DFT results

HSE03 run on L12 VPd₃, cadmium dopant on a palladium site, site fraction 1/24 (remark: not the ground state; doubtful) finished: total spin moment ms of the cell = 15.36 Bohr magnetons
vdW-DF run on ordered Mg₀.₅Zn₀.₅O (I4̄2d, tetragonal), manganese dopant on a zinc site, 1-in-8 doping, with +0.75% equibiaxial strain parallel to (001) finished: total spin moment ms of the cell = 5 Bohr magnetons, highest spin moment of any atom = 4.369 Bohr magnetons
DFT (PBEsol) run on cubic WO₃, manganese dopant on a tungsten site, site fraction 1/8 (remark: doubtful: the moment doesn't fit the electron count, so bands are partly filled on this k-mesh) finished: total spin moment ms of the cell = 1.668 Bohr magnetons, highest spin moment of any atom = 1.946 Bohr magnetons
r2SCAN meta-GGA run on Sc₇NiBr₁₂ (R3̄, rhombohedral), neutral scandium vacancy (next to 6 Br), cell size N_atoms = 40 finished: total spin moment ms of the cell = 1 Bohr magnetons, highest spin moment of any atom = 0.048 Bohr magnetons
r2SCAN meta-GGA run on alpha-Ga2O3 (R-3c), Fe substituting for Ga, 1 in 16 finished: total spin moment ms of the cell = 5 Bohr magnetons, highest spin moment of any atom = 4.017 Bohr magnetons
vdW-DF-cx run on CdInGaO₄ (Cm, monoclinic), neutral cadmium vacancy, cell size N_atoms = 28 finished: total spin moment ms of the cell = 2 Bohr magnetons, highest spin moment of any atom = 0.338 Bohr magnetons
DFT-LDA run on Zn₂Cr₃GaSe₈ (R3̄m, rhombohedral), neutral selenium vacancy (next to 3 Cr and 1 Zn), cell size N_atoms = 28 (remark: not the ground state; doubtful: the moment doesn't fit the electron count, so bands are partly filled on this k-mesh) finished: total spin moment ms of the cell = 19.21 Bohr magnetons, highest spin moment of any atom = 3.648 Bohr magnetons
r2SCAN+rVV10 run on SnS₂ (Fd3̄m, cubic), iron dopant on a tin site, 25% Fe doping finished: total spin moment ms of the cell = 2 Bohr magnetons, highest spin moment of any atom = 2.048 Bohr magnetons
DFT (PBEsol) run on IrRhNi₂ (P4mm, tetragonal), copper dopant on a nickel site (next to 4 Ir and 8 Ni), site fraction 1/16 (remark: doubtful) finished: total spin moment ms of the cell = 2.68 Bohr magnetons
optPBE-vdW run on YH₆Cu₃O₆Cl₃ (P3̄m1, trigonal), selenium dopant on a chlorine site (14-fold site), site fraction 1/6 (remark: not the ground state) finished: total spin moment ms of the cell = 5 Bohr magnetons, highest spin moment of any atom = 0.599 Bohr magnetons
DFT-LDA run on TiSnS₂Se₂ (P3̄m1, trigonal), neutral selenium vacancy, cell size N_atoms = 54 finished: total spin moment ms of the cell = 0.000 Bohr magnetons, highest spin moment of any atom = 0.000 Bohr magnetons
vdW-DF2 run on ordered Ga₀.₈₇₅Al₀.₁₂₅Te₀.₃₇₅Se₀.₆₂₅ (P3m1, trigonal), bromine dopant on a selenium site (site 2 of 5), site fraction 1/15 (remark: doubtful) finished: total spin moment ms of the cell = 0.468 Bohr magnetons, highest spin moment of any atom = 0.020 Bohr magnetons